According to vdW-DF-C09, Ru₂Al₃ (I4/mmm, No. 139) (+2.25% shear strain between [100] and [001]) has a density of electronic states g(E) within roughly 0.2 eV on either side of the Fermi level of 0.285 states/eV per atom, an energy relative to the unstrained structure of 2.594 meV per atom and a tangential stress of 2.662 GPa.

According to LDA, VGeO4 (I-4) (-2% uniaxial strain along [001]) has a density of electronic states g(E) within roughly 0.2 eV on either side of the Fermi level of 0.562 states/eV per atom, a spin polarisation near the Fermi level of 99.68 % and a largest on-site spin moment of 0.875 Bohr magnetons.

According to HSE06, SrMgAu2Si2 (P-3m1) has a density of electronic states g(E) within roughly 0.2 eV on either side of the Fermi level of 0.305 states/eV per atom, an isotropic shear modulus μ (Hill approximation) of 41.57 GPa, an E_VRH of 105.9 GPa, a C11 of 179.4 GPa, a C12 of 63.16 GPa and a C13 of 45.66 GPa.

At the PBEsol+SOC level, Ta2AlC MAX phase (P63/mmc) (-2.4% biaxial strain in the (10-10) plane) shows a density of electronic states g(E) within roughly 0.2 eV on either side of the Fermi level of 0.342 states/eV per atom.

According to r2SCAN, W₃Si₄ (I4/mmm, No. 139) (+1.12% shear strain between [110] and [001]) has a density of electronic states g(E) within roughly 0.2 eV on either side of the Fermi level of 0.169 states/eV per atom, an energy relative to the unstrained structure of 1.226 meV per atom and a tangential stress of 2.557 GPa.

According to HSE12s, Pt₆CdAg₃ (Pm, No. 6) (+1.5% biaxial strain in the (010) plane) has a density of electronic states g(E) within roughly 0.2 eV on either side of the Fermi level of 0.419 states/eV per atom and an average in-plane stress (σxx + σyy)/2 (tensile > 0) of 4.732 GPa.

At the r2SCAN level, ZnAg₃ (Pmmm, No. 47) (on the lattice of MgAg3) shows a density of electronic states g(E) within roughly 0.2 eV on either side of the Fermi level of 0.285 states/eV per atom, a ⟨vF⟩ of 11.72 10⁵ m/s, a ħω_p (directional average) of 8.799 eV and a direction-averaged ρλ of 8.899 10⁻¹⁶ Ω m².

At the HISS level, Pd₄Ag₃ (I4/mmm, No. 139) (on the lattice of Au4Ag3) shows a density of electronic states g(E) within roughly 0.2 eV on either side of the Fermi level of 0.379 states/eV per atom.

According to v2-sregTM, TiVI₆ (P-31m, No. 162) (remark: not the ground state) has a density of electronic states g(E) within roughly 0.2 eV on either side of the Fermi level of 0.338 states/eV per atom, a spin polarisation near the Fermi level of 63.91 % and a largest on-site spin moment of 2.239 Bohr magnetons.

At the vdW-DF3-opt2 level, BaScSe₂ (R-3m, No. 166) shows a density of electronic states g(E) within roughly 0.2 eV on either side of the Fermi level of 0.509 states/eV per atom and a ⟨vF⟩ of 4.695 10⁵ m/s.

At the r2SCAN level, YAlSi₂ (P-3m1, No. 164) (remark: doubtful) shows a density of electronic states g(E) within roughly 0.2 eV on either side of the Fermi level of 0.258 states/eV per atom.

According to WC, NbZn₂ (Immm, No. 71) (on the lattice of NbPd2) has a density of electronic states g(E) within roughly 0.2 eV on either side of the Fermi level of 1.011 states/eV per atom and a ⟨vF⟩ of 2.990 10⁵ m/s.

At the SOGGA11 level, Ti₂InS (R3m, No. 160) shows a density of electronic states g(E) within roughly 0.2 eV on either side of the Fermi level of 0.866 states/eV per atom and a ⟨vF⟩ of 2.399 10⁵ m/s.

According to LDA, Zn₂C (P-3m1, No. 164) has a density of electronic states g(E) within roughly 0.2 eV on either side of the Fermi level of 0.289 states/eV per atom and a ⟨vF⟩ of 8.293 10⁵ m/s.

According to HSE06, BaPtInSn₂ (Imm2, No. 44) has a density of electronic states g(E) within roughly 0.2 eV on either side of the Fermi level of 0.342 states/eV per atom.

According to HSEsol+SOC, Ti₄Ni₃ (P6/mmm, No. 191) has a density of electronic states g(E) within roughly 0.2 eV on either side of the Fermi level of 0.640 states/eV per atom.